r2SCAN predicts that Ag2BAsS4 (space group Pmn21) has an electron effective mass of 0.66 m_e.